First-principles data

compound & symmetry & method & result \\
\hline
N$_{2}$SnTi$_{3}$ & P6$_{3}$/mmc & PBEsol & electron-phonon-coupling-weighted log-average phonon energy 33.1 meV; clean-limit London penetration depth 68 nm; ξ$_{clean}$ 16 nm; relative width of the superconducting gap distribution on the Fermi surface 35 %; product λ⟨ω²⟩ of EPC constant and mean square phonon frequency 1478 meV² \\
Lu$_{2}$W$_{3}$O$_{12}$ (lutetium tungstate) & Pbcn & r2SCAN & net magnetization 0.0 μB/atom \\
F$_{7}$PaRb$_{2}$ & C2/c & r2SCAN+rVV10 & compression modulus 45 GPa \\
Hg2SnSiP4 & I-4 & r2SCANh & high-frequency dielectric constant 11.84; frequency of the lowest Γ-point optical mode 41 1/cm; ω$_{max}$(Γ) with LO–TO splitting 474 1/cm \\